wurtzite AlP (11$\bar{2}$0), d$_{slab}$ = 17.4 Å; DFT-PBEsol; surface energy 0.9 J/m2